{"compound": "initially clean NiSi(010) (Pnma setting, b the shortest axis) after adsorption of 14.2 S/nm²", "system": "1.13 nm² surface cell", "method": "rev-vdW-DF2//r2SCAN+rVV10", "remark": "a rebuilt layer, which a real surface needn't reach; the starting surface has a lower form", "WF [eV]": 4.64, "modification-induced work function change, ΔΦ [eV]": -0.23}
{"compound": "V_O defect in the interface region of a-Y2O3 on a-SiO2", "system": "layer: amorphous Y2O3, distance from interface 1: 5.3 Å, bonded atoms: 3 Y", "method": "HISS", "remark": "one site in one model; a lower structure may be missing; the same calculation in HSE06 missed its lab check", "effective U for charge state +1 [eV]": 0.59}
{"compound": "bare α-Al2O3(1-102)", "system": "etch step *AlBr + HBr(g) → *AlBr-Br + H (on 1 O), where Br is shared with Al (HBr splitting its H-Br bond; once the site has reacted with 1 HBr), 1.22 nm² cell", "method": "HSE06-D3(BJ)//r2SCAN+rVV10", "remark": "not checked against measurements", "energy of adsorption before reaction (negative = favourable) [eV]": -0.74, "reaction energy ΔEr (product relative to isolated reactants) [eV]": -0.66}
{"compound": "a-GaZnO (Ga:Zn = 5:1)", "system": "10 O atoms (those within 4 Å of the defect) at an O vacancy (charge +2; the missing O was bonded to 3 Ga; nearest metals Ga at 2.6 Å, Ga at 2.7 Å, Ga at 2.8 Å, Ga at 3.0 Å and Ga at 3.4 Å)", "method": "r2SCAN meta-GGA", "remark": "not checked against measurements; a learned potential made the glass; without the cell's charged background, about 0.2 eV higher per unit of positive charge", "average initial-state O 1s BE shift vs. the same atoms in the defect-free cell [eV]": -0.03}
{"compound": "Σ3 (111) symmetric tilt grain boundary about the [1-10] axis in CsCl-type NiAl, with Mo substituting for Ni", "system": "solute coverage 7.04 atoms/nm²", "method": "r2SCAN + Landauer transport", "remark": "this method missed its lab check on pure metals' clean boundaries; may not be converged", "solute-induced increase in specific grain boundary resistance [fΩ m²]": -0.061, "specific resistance (resistance × area) [fΩ m²]": 0.638, "average electron reflection coefficient [%]": 40.8, "G/A (Landauer) [×10¹⁵ S/m²]": 0.6391}
{"compound": "ferroelectric orthorhombic hafnium oxide", "system": "W-for-Hf substitution, charge -2, spin 1, about C1 symmetry, nucleus: Hf with 8 O at 2.03 to 2.76 Å, 3.7 Å from the atom with the most spin", "method": "PBEsol on HSE06 geometries", "remark": "hardly checked against measurements for such a metal; this charge is never the stable one; the electron may be partly the host's own; the isotropic part lacks core polarization", "Hf-177 isotropic HFCC [MHz]": 9.04, "dipolar ¹⁷⁷Hf hyperfine coupling constant T (A∥ = a_iso + 2T) [MHz]": 0.29}
{"compound": "magnesium oxide", "system": "Sc-for-Mg substitution complexed with a F-for-O substitution, energetically preferred configuration in each charge state", "method": "DD-r2SCAN", "remark": "the pair may not be bound; not checked against measurements", "lowest principal value of the elastic dipole tensor for q = +2, EF = E_VBM (positive = expansive) [eV]": 9.1, "intermediate principal component of the defect elastic dipole in charge state +2, Fermi energy at the valence-band maximum, positive for a defect that expands the host [eV]": 9.3, "maximum eigenvalue of the elastic dipole tensor Pij for q = +2 and EF = E_VBM (positive = expansive) [eV]": 9.3}
{"compound": "bare Al(111)", "system": "Ru atom (bonded to 4 O) of intact adsorbed RuO4, coverage 0.91 per nm²", "method": "PBEsol ΔSCF on r2SCAN+rVV10 geometries", "remark": "not checked against measurements; at best metastable, as a reacted form is lower; less sure for a transition metal in a compound", "Ru 3d5/2 BE shift from Ru with 4 bonded O neighbors in RuO4 vapor (WF of the adsorbate-free surface added) [eV]": -8.97}
{"compound": "pristine ZrN(100)", "system": "ordered monolayer of the thiol C4H10S (R-SH → RS* + ½ H2, R = butyl), packing density 3.18 molecules/nm², 1 per supercell", "method": "optB88-vdW on rev-vdW-DF2 geometries", "remark": "not checked against measurements", "ΔE_rxn per molecule (vs uncoated surface + gas, negative if favourable) [eV]": -2.37}
{"compound": "amorphous Ga-Zn oxide (Ga:Zn = 1:5)", "system": "O atom (of those within 4 Å) whose 1s level changes most at an O vacancy (charge 0)", "method": "r2SCAN with a full core hole", "remark": "such values missed their lab check; a learned potential made the glass; some sites include a lasting rearrangement of the glass", "averaged shift in the mean absorption energy of the O K edge relative to the same atom without the defect, 3 sites bonded to 3 Zn [eV]": 0.09, "averaged shift in the mean absorption energy of the O K edge relative to the same atom without the defect, 9 sites bonded to 4 Zn [eV]": 0.05}
{"compound": "CH3CH2OH* → CH3CHOH* + H* on Ir(111) with 2.5 nm⁻² of preadsorbed N,N'-dimethylacetamidinate", "system": "1.61 nm² cell, Me-amd: N,N'-dimethylacetamidinate", "method": "rev-vdW-DF2", "remark": "this method missed its lab check on clean surfaces' barriers; it binds differently on the clean surface; the clean surface's cell may differ in width", "change in apparent activation energy relative to the clean surface, both measured from the gas phase [eV]": 0.16}
{"compound": "t-phase Hf0.5Zr0.5O2 (P42/nmc) with 3.12% Ba (cation-site basis) and 1.56% compensating O vacancies (O-site basis)", "system": "coherent with the (001) plane of the polar phase at +2% biaxial strain, in its own most stable orientation, one SQS supercell (Zr16Hf15BaO63)", "method": "DFT-LDA", "remark": "the same calculation in r2SCAN+rVV10 missed its lab check; the tetragonal cell is distorted, and is tetragonal only on average", "ΔE relative to the polar Pca2_1 film [meV per formula unit]": 55.6}
{"compound": "carbon", "space_group": "#227", "system": "Ca at a substitutional site, N_defect = 1E+20 cm-3, zero defect charge", "method": "PBEsol (partly with r2SCAN force constants) + T-matrix and Boltzmann transport", "remark": "the same calculation in r2SCAN missed its lab check; rough, as its electronic state depends on the k-points; the force constants are rough; sensitive to a small gap between the defect's levels", "defect contribution to the mean phonon scattering rate at 4 THz [ns⁻¹]": 4.4, "defect contribution to the mean phonon scattering rate at 6 THz [ns⁻¹]": 25, "defect contribution to the mean phonon scattering rate at 8 THz [ns⁻¹]": 290, "defect contribution to the mean phonon scattering rate at 12 THz [ns⁻¹]": 130, "defect contribution to the mean phonon scattering rate at 16 THz [ns⁻¹]": 160, "defect contribution to the mean phonon scattering rate at 24 THz [ns⁻¹]": 140}
{"compound": "a-SiO2 with 4.1 F/nm²", "system": "etch step (*O)2SiF2 + Cl2(g) → (*O)SiClF2 + *OCl (Cl2 breaking the Si-O back bond), 1.45 nm² cell, Si site starting with 1.56 and 1.58 Å bonds to F and 1.60 and 1.61 Å bonds to O", "method": "rev-vdW-DF2//r2SCAN+rVV10", "remark": "r2SCAN+rVV10 missed its lab check on barriers; a lower path may exist; one patch of a glass that a learned potential made; one site of one small amorphous model; the surface is metastable, as it has a lower form", "activation energy Ea, referenced to the adsorbed state [eV]": 2.66, "transition-state energy relative to the separated reactants [eV]": 2.36, "Ea,rev [eV]": 1.06, "highest overall barrier between any state and a later state on the energy profile [eV]": 2.66}
{"compound": "bare Si0.5Ge0.5(100), with buckled dimers (p(2×2))", "system": "surface Si atom (bonded to Si and Ge, and to 2 O of the adsorbate; 0.8 Å below the adsorbate-free surface's top heavy atom) beside reacted RuO4 (split into ORu (on Ge and Si), 2 × O (on Ge and Si) and O (on Si)), coverage 0.82 per nm²", "method": "r2SCAN on r2SCAN+rVV10 geometries", "remark": "one random arrangement of the alloy; other products may be lower", "ground-state q_Bader(Si) [e]": 1.69, "q_Bader(Si) with the core hole (hole charge included) [e]": 1.10}
{"compound": "tantalum disilicide", "space_group": "#180", "system": "vanadium diffusion by exchange with a vacancy, Ta-site substitutional–vacancy pair, vacancy also on the Ta site", "method": "r2SCAN meta-GGA", "remark": "not checked against measurements; an upper bound; activation energies built on it missed their lab check", "migration barrier in all three dimensions [eV]": 5.73, "E_saddle,max (solute hops) − E_min (solute–vacancy pair) [eV]": 5.48}
{"compound": "surface reaction RuCl2(CO)3(a) → RuCl2(CO)2(a) + CO(a) on Al-terminated RuAl(100) with H preadsorbed at 13.0 atoms nm⁻²", "system": "surface cell area 1.07 nm²", "method": "RPBE//rev-vdW-DF2", "remark": "the barrier may be too high, as the path starts above the reactants' lowest state; the layer rearranges into a higher form than its reference, and a lower one may exist; any barrier to entering the layer is left out", "transition-state energy relative to the gas-phase reactant [eV]": -2.27}
{"compound": "clean (001) surface of monoclinic ZrO2", "system": "ordered monolayer of the carboxylic acid C9H18O2 (R-COOH → RCOO* + H*, R = octyl, H* on a surface anion), packing density 2.48 molecules/nm², 2 per supercell", "method": "optB88-vdW on rev-vdW-DF2 geometries", "remark": "not checked against measurements; the surface may rebuild to a lower form; includes a rearrangement of the surface", "ΔE_rxn per molecule (vs uncoated surface + gas, negative if favourable) [eV]": -3.26}
{"compound": "zinc oxide", "system": "F-for-O substitution complexed with an Ag-for-Zn substitution, Q = +1, S = 1/2, point group ~Cs", "method": "HSE06 hybrid DFT", "net spin magnetization summed over all Ag sites [electrons]": 0.43, "net spin magnetization summed over all F sites [electrons]": 0.00, "net spin magnetization summed over all O sites [electrons]": 0.56, "net spin magnetization summed over all Zn sites [electrons]": 0.02}
{"compound": "diffusion of the B interstitial or interstitialcy along the Σ3 (111)[1-10] symmetric tilt grain boundary in diamond-cubic Si", "system": "q = 0", "method": "DFT (PBEsol)", "remark": "not checked against measurements; a filled level lies in the conduction band, so the defect's own charge may not be the cell's", "migration energy along [1-10] [eV]": 0.94, "migration energy along [11-2] [eV]": 0.94, "lowest-direction migration energy relative to bulk [eV]": 0.22, "migration barrier in the easiest direction minus the bulk's, plus the segregation energy [eV]": -0.02}
{"compound": "zb-ZnS(110) with one H2S per outermost Zn, 1/3 dissociated into SH + H", "system": "O atom (bonded to Mo; accepting an H bond from S; one of 2 alike) of intact adsorbed MoO2Cl2, coverage = 0.82/nm2", "method": "HSE06 ΔSCF on r2SCAN+rVV10 geometries", "remark": "its lab check passed, but had no case like this; the surface is metastable, as it has a lower form; less sure, as electrons probably drifted into a level that the hole pulls down", "O 1s binding energy (referenced to the vacuum level of the adsorbate-free surface, calibrated to one measured line) [eV]": 535.89}
{"compound": "clean silicon (001) 2×1 surface under an equibiaxial in-plane strain of +1.5%", "system": "neutral Al atom on Si's site, 2.44 nm² surface cell", "method": "r2SCAN+rVV10", "remark": "a bare dimer is flat rather than buckled in some state; on this stretched face a flat dimer may be lower", "average distance from the aluminum atom in the uppermost atomic layer to the host atoms bonded to it [Å]": 2.42, "average bond length between Al in the second atomic layer and its host neighbors [Å]": 2.48, "mean Al–host bond length at a layer-3 site between the dimer rows [Å]": 2.45, "d̄(Al–host), third layer, under-row site [Å]": 2.68, "mean Al–host bond length in the fourth atomic layer (between the dimer rows) [Å]": 2.46, "average bond length between an Al atom in the sixth atomic layer and its host neighbors [Å]": 2.44}
{"compound": "homogeneous gas-phase protolytic reaction between PtF6 and N2H4 producing Pt(NH2NH)F5 and HF", "method": "PBE0-D3(BJ)//ωB97X-D3(BJ)", "remark": "the same calculation in ωB97M-V missed its lab check on transition metals' reaction enthalpies; a species has a lower, rearranged form; strong spin-orbit coupling is left out", "molar reaction enthalpy ΔrH at T = 298 K [kJ mol⁻¹]": -325.1}
{"compound": "disilicon dinitride oxide", "system": "lattice Si atom given an initial recoil energy, sinoite structure, c < b < a, PKA with 3 N and 1 O nearest neighbours, 200 atoms at 0 K, launch direction about 3° from a bond, pointing toward that neighbour, 3° from the closest bond, 97° from c, closest pass 0.1 Å to the O atom 1.6 Å ahead, a single trajectory at a recoil energy of 32.6 eV", "method": "r2SCAN molecular dynamics", "kinetic energy of the primary knock-on atom at 415.71 fs [eV]": 0.04}
{"compound": "amorphous In-Ga-Zn oxide (In:Ga:Zn = 4:2:3)", "system": "In atom (neighbours O at 2.09, 2.11, 2.13 and 2.14 Å; nearest metal Zn at 3.11 Å; 2.34 Å from the defect) at an O vacancy (charge +2; the missing O was bonded to 1 In, 1 Ga and 1 Zn; nearest metals In at 2.3 Å, Zn at 2.7 Å, Zn at 2.7 Å, Ga at 3.2 Å and Ga at 3.4 Å)", "method": "r2SCAN ΔSCF", "remark": "not checked against measurements; a learned potential made the glass; includes a lasting rearrangement of the glass; without the cell's charged background, about 0.2 eV higher per unit of positive charge", "ΔBE(In 3d) relative to the In mean in the defect-free film [eV]": 0.66}
{"compound": "amorphous Ga2O3", "system": "O atom (bonded to 3 Ga; 2.72 Å from the defect) at an O vacancy (charge 0; the missing O was bonded to 2 Ga; nearest metals Ga at 1.4 Å, Ga at 1.6 Å, Ga at 2.7 Å, Ga at 3.6 Å and Ga at 3.6 Å)", "method": "HSE06 on r2SCAN geometries", "remark": "such values missed their lab check; a learned potential made the glass", "¹⁷O NMR quadrupolar coupling parameter C_Q [MHz]": 4.22}
{"compound": "bare Rh(111) surface", "system": "ordered monolayer of the phosphonic acid C12H11O3P (R-PO(OH)2 → RPO3H* + ½ H2, R = biphenyl-4-yl), packing density 3.22 molecules/nm², 1 per supercell", "method": "optB88-vdW on rev-vdW-DF2 geometries", "remark": "not checked against measurements", "ΔE_rxn per molecule (vs uncoated surface + gas, negative if favourable) [eV]": -2.41}
{"compound": "gas-phase abstraction Ni(Me-amd)2 + CH3 → Ni(CH3NC(CH3)NCH2)(Me-amd) + CH4", "system": "Me-amd: N,N'-dimethylacetamidinate", "method": "ωB97X-D3(BJ)", "ΔS‡ (298 K, 1 bar, doublet path, vs. separated reactants) [J/(mol K)]": -128.2, "ZPVE term in the enthalpy barrier for the doublet channel with respect to infinitely separated reactants [kJ mol⁻¹]": -2.9}
{"compound": "ordered Hf0.5Zr0.5O2", "space_group": "#7", "system": "Sc-for-Hf substitution complexed with a Ga-for-Hf substitution, polar orthorhombic phase, Hf and Zr in alternate (001) planes, charge -1, spin 1/2, about C1 symmetry, nucleus: O with 1 Hf at 2.03 Å, 1 Ga at 2.06 Å and 1 Zr at 2.15 Å, 2.52 Å from the atom with the most spin", "method": "r2SCAN on HSE06 geometries", "remark": "this charge is never the stable one; in a test radical the isotropic part was over 25% off the all-electron value", "Fermi contact hyperfine coupling a_iso of ¹⁷O [MHz]": -23.6, "¹⁷O anisotropic HFCC A_aniso (A∥ = A_iso + 2A_aniso) [MHz]": -20.4}
{"compound": "β-Si3N4(0001) covered with NH2 (6.0 nm⁻²) and NH (6.0 nm⁻²)", "system": "band of the Si-N stretch of NH2 bonded to Si (one mode per cell) at the reacting site after the step N-H* + SiMe2(NMe2)2 → N-SiMe(NMe2)2* + CH4, cell area 1.5 nm²", "method": "rev-vdW-DF2", "remark": "not checked against measurements; the product may have lower forms", "IR intensity per cell with the field normal to the surface [km/mol]": 9.8}
{"compound": "β-ZrF4(100) slab with one ZrF4 unit added", "system": "reaction Zr* + F* + NH3(g) → Zr(NH2)* + HF(g) at the added Zr atom (originally bonded to 6 F), 1.54 nm² surface cell", "method": "RPBE//r2SCAN+rVV10", "remark": "not checked against measurements", "reaction energy ΔE for taking up the ligand [eV]": 0.82}
{"compound": "AlN(10-10), with one NH2 on each top Al and one H on each top N", "system": "reaction N-AlH2(NMe3)* + NH3 → N-AlH(NH2)(NMe3)* + H2 (co-reactant's ligand exchange; following N-H* + AlH3(NMe3) → N-AlH2(NMe3)* + H2; the grafted Al is bonded to one N and two NH2 of the surface), 0.93 nm² cell", "method": "HSE06-D3(BJ)//r2SCAN+rVV10", "calculated thin-slab band gap with surface states for the starting surface [eV]": 4.59, "energy of the slab's highest occupied state with respect to vacuum prior to reaction [eV]": -5.28, "energy of the slab's lowest unoccupied state relative to the vacuum level before reaction [eV]": -0.69}